DFT results

r²SCAN+rVV10 predicts that the reaction O-AlCl2* + H2O2 → O-AlCl(OOH)* + HCl (co-reactant's ligand exchange; following O-H* + AlCl3 → O-AlCl2* + HCl; the grafted Al is bonded to one O and one OH of the surface) on hydroxylated α-cristobalite SiO2(101) (single silanols, 4.9 OH/nm²) (1.63 nm² cell) (remark: this method missed its lab check on barriers; a higher saddle may lie on the way) has an activation energy Ea measured from the adsorbed state of 1.25 eV, a ΔE‡ relative to separated reactants of 0.23 eV and a reverse barrier from the adsorbed products of 0.48 eV.

HSE06-D3(BJ)//r²SCAN+rVV10 with a ωB97M-V cluster correction predicts that the etch step (*N)2(*NH)SiH + HF(g) + H2O(g) → (*N)(*NH)SiHF + *NH + H2O(g) (HF breaking the Si-N back bond (to *N), with H2O as the proton's relay) on β-Si3N4(0001) with 6.0 × 10¹⁴ Si-H and 6.0 × 10¹⁴ NH cm⁻² (1.50 nm² cell) (remark: r2SCAN+rVV10 missed its lab check on barriers) has an Ea (from the adsorbed state) of 0.93 eV, an E(TS) − E(separated reactants) of 0.03 eV and a reverse barrier from the adsorbed products of 0.33 eV.

HSE06-D3(BJ)//r²SCAN+rVV10 predicts that the reaction Br* + H* → HBr(g) (recombinative desorption) at the two atoms of the upper terrace's last dimer (Si-Br and Ge-H) on otherwise H-covered Si(001)-2×1 with rebonded SB steps (4.73 nm² cell) (remark: r2SCAN+rVV10 missed its lab check on barriers; a lower path may exist; no saddle was found) has a forward reaction barrier, Ea,fwd of 2.72 eV.

ωB97M-V//r²SCAN+rVV10 gives the etch step (*Ge)3Ge(CH3) + HF(g) → (*Ge)2GeF(CH3) + *GeH (HF breaking the Ge-Ge back bond) on Ge(111) capped by a monolayer of H, one on each topmost Ge (1.25 nm² cell) (remark: r2SCAN+rVV10 missed its lab check on barriers) an Ea from the adsorbed state of 2.22 eV, an energy of the transition state relative to the isolated reactants of 2.08 eV and an energy barrier for the back reaction of 1.52 eV.

RPBE//r²SCAN+rVV10 predicts that the etch step I2(g) → I (held as an anion, near the surface but with no covalent bond to it) + I (on a further Si), with the surface's Si-Si parted, and Si-H formed (the first reaction of I2 near the Si-Si back bond of (*Si)SiI3; once the site has reacted with 2 HI) on Si(100)-(2×1), with one H on each dimer atom (1.18 nm² cell) (remark: r2SCAN+rVV10 missed its lab check on barriers; another bond may react more easily; the saddle covers only part of the step) has an Ea (from the adsorbed state) of 1.06 eV, an E(TS) − E(separated reactants) of 1.12 eV, an energy barrier for the reverse reaction of -0.16 eV and an overall forward barrier (maximum energy rise between any two states in reaction order) of 1.29 eV.

r²SCAN+rVV10 predicts that the ligand transfer O* + BBr3 → O-BBr2* + Br*, which hands Br to a top Al atom (originally bonded to 3 O) on bare amorphous Al2O3 (1.11 nm² cell) (remark: not checked against measurements; no saddle was found; one patch of a glass that a learned potential made; the barrier from the intact adsorbed state is unknown) has a forward activation energy, relative to the initial state (IS) of 0.00 eV.

r²SCAN+rVV10 predicts that the reaction H* + H* → H2(g) (recombinative desorption) at two bonded surface atoms (Ga-H and As-H) on otherwise clean GaAs(110) under +3.0% in-plane strain (1.44 nm² cell) (remark: this method missed its lab check on barriers; a higher saddle may lie on the way) has a forward reaction barrier, Ea,fwd of 1.40 eV and a reverse barrier from the adsorbed products of 1.27 eV.